Calculated properties

Crystal & System & Functional & Breaking Ni-P bond distance at the TS [Å] & ν‡ (magnitude of the imaginary frequency, fixed slab) [cm^-1] & net charge on the adsorbate at the saddle point (Bader partitioning) [e] & ZPE difference between transition state and initial state [eV] \\
\hline
Ni(PF3)4* → Ni(PF3)3* + PF3* over NiAl(110) terminated by Al and Ni, CH3 precoverage 2.4 nm⁻² & cell cross-section 1.64 nm^2 & rev-vdW-DF2 & 3.03 & 59 & -0.25 & -0.06 \\